As measured, SiSe2 (phase not stated) has a band gap of 2.4 eV. When monoclinic SiSe2 (P21/c) is calculated with HSE06 hybrid DFT, the calculated smallest direct band-gap energy Eg,dir is 3.25 eV and the calculated Eg (with SOC) is 3.24 eV.
We ran HSE06 hybrid DFT on orthorhombic InVO4 and found that its calculated smallest direct band-gap energy Eg,dir is 4.71 eV.
We ran HSE06 hybrid DFT on rhombohedral GeAs2S6 (R3) and found that its calculated smallest direct band-gap energy Eg,dir is 1.74 eV.
We ran HSE06 hybrid DFT on monoclinic Sc2GeTe4 (C2/m) and found that its calculated smallest direct band-gap energy Eg,dir is 1.58 eV and its calculated Eg (with SOC) is 1.23 eV.
When orthorhombic Sr2BeO3 (Cmce) is calculated with HSE06 hybrid DFT, the calculated smallest direct band-gap energy Eg,dir is 5.63 eV and the calculated Eg (with SOC) is 5.50 eV.
We ran HSE06 hybrid DFT on triclinic YAsS4 (P-1) and found that its calculated smallest direct band-gap energy Eg,dir is 2.44 eV and its calculated Eg (with SOC) is 2.38 eV.
We ran HSE06 hybrid DFT on rhombohedral Al6C3N2 (R-3m) and found that its calculated smallest direct band-gap energy Eg,dir is 1.27 eV.
We ran HSE06 hybrid DFT on In2VTe4 (P-3m1) and found that its calculated smallest direct band-gap energy Eg,dir is 1.13 eV.
We ran HSE06 hybrid DFT on KNa2YBr6 (R3) and found that its calculated smallest direct band-gap energy Eg,dir is 5.82 eV.
In experiments on B (amorphous), the smallest direct gap is 1.38 eV (film, from spectral dependence of imaginary permittivity, optical constants). We ran HSE06 hybrid DFT on α-B (R-3m) and found that its calculated smallest direct band-gap energy Eg,dir is 2.47 eV.
We ran HSE06 hybrid DFT on orthorhombic BaSi6N8 (Imm2) and found that its calculated smallest direct band-gap energy Eg,dir is 4.94 eV.
When CaIrO3-type NaMgF3 is calculated with HSE06 hybrid DFT, the calculated smallest direct band-gap energy Eg,dir is 9.26 eV.
When chalcopyrite NaPN2 (I-42d) is calculated with HSE06 hybrid DFT, the calculated smallest direct band-gap energy Eg,dir is 6.31 eV, the ρ is 3.17 g/cc and the energy relative to competing phases is -178 meV atom⁻¹.
We ran HSE06 hybrid DFT on triclinic BaSrCeHfO6 (P-1) and found that its calculated smallest direct band-gap energy Eg,dir is 4.24 eV and its calculated Eg (with SOC) is 4.14 eV.
We ran HSE06 hybrid DFT on monoclinic In2AlAsS3 (Cm) and found that its calculated smallest direct band-gap energy Eg,dir is 1.57 eV and its calculated Eg (with SOC) is 1.37 eV.
When monoclinic MgAlO(PO4) (P21/c) is calculated with HSE06 hybrid DFT, the calculated smallest direct band-gap energy Eg,dir is 7.15 eV.